crystal & system & theory & remark & result \\
\hline
ZnCl$_2$* → ZnCl* + Cl* on W(110) & - & harmonic transition-state theory on optB88-vdW//rev-vdW-DF2 & the same calculation in rev-vdW-DF2 missed its lab check on barriers; no saddle was found on the path; a reactant or product has no intact minimum & log10 of the backward rate constant in s⁻¹ (300 °C, per site at unit coverages) 6.7 \\
the reaction SiH3F* → SiH3* + F* on Si-terminated hexagonal MoSi2(10-11) & - & harmonic transition-state theory on RPBE//rev-vdW-DF2 & - & log10 of the backward rate constant in s⁻¹ (300 °C, per site at unit coverages) 0.9; log10 of the reaction probability per collision from the gas (300 °C) -13.0 \\
MoO* → Mo* + O* on C-precovered Mo(110) (7.1 C/nm²) & A = 1.12 nm² & harmonic transition-state theory on r2SCAN+rVV10//rev-vdW-DF2 & the same calculation in rev-vdW-DF2 missed its lab check on clean surfaces' barriers; the surface itself rearranges; the layer rearranges into a lower form than its reference; the layer has a lower arrangement that the search missed; the layer rearranges into a higher form than its reference, and a lower one may exist; the search may have missed a lower arrangement of the layer; may include a further rebuilding of the surface; only an estimate, as no saddle converged & log10 of the backward rate constant in s⁻¹ (300 °C, per site at unit coverages) 3.1 \\
reaction Al(CH3CH(CH2)CH3)2(dmap)* → Al(CH3CH(CH2)CH3)2* + dmap* on Al-terminated θ-CuAl2(001) & dmap: 1-dimethylamino-2-propoxide & harmonic transition-state theory on RPBE//rev-vdW-DF2 & the barrier may be too low, as DFT didn't follow the whole path; DFT didn't follow the whole path & log10 of the backward rate constant in s⁻¹ (300 °C, per site at unit coverages) 5.2; log10 of the reaction probability per collision from the gas (300 °C) -13.3 \\
dissociation of adsorbed O$_3$ into adsorbed O$_2$ and O on Ru(0001) at an EtCp precoverage of 1.3 nm⁻² & A = 1.59 nm² & harmonic transition-state theory on rev-vdW-DF2 & this method missed its lab check on clean surfaces' barriers; an adsorbed state may be short-lived; only a state on top of the layer, and a chemisorbed one may have been missed; no saddle, as the path falls straight to the products; may be too fast, as any rise to the separated fragments isn't counted; a reactant or product has no intact minimum; further bonds break past the saddle & log10 of the backward rate constant in s⁻¹ (300 °C, per site at unit coverages) 2.6 \\
SiFN(CH$_3$)$_2$* → N(CH$_3$)$_2$* + SiF* on Ni/Si-terminated NiSi(111) & - & harmonic transition-state theory on rev-vdW-DF2 & this method missed its lab check on barriers & log10 of the backward rate constant in s⁻¹ (300 °C, per site at unit coverages) 4.8 \\
reaction Si3H8* → SiH3SiHSiH3* + H* on Ru/Si-terminated CsCl-type RuSi(110) precovered with 1.2 dmbd per nm² & 1.7 nm² cell, dmbd: 2,3-dimethylbutadiene & harmonic transition-state theory on rev-vdW-DF2 & this method missed its lab check on clean surfaces' barriers; a bond is so stretched that an adsorbate may be little more than its pieces; an adsorbed state may be short-lived; the surface itself rearranges & log10 of the backward rate constant in s⁻¹ (300 °C, per site at unit coverages) 9.5 \\
H atom transfer from adsorbed AlH(CH$_3$)$_2$I to the Al-terminated Al$_3$Ti(110) surface, leaving Al(CH$_3$)$_2$I* & - & harmonic transition-state theory on RPBE//rev-vdW-DF2 & an adsorbate has partly split & log10 of the backward rate constant in s⁻¹ (300 °C, per site at unit coverages) 12.2 \\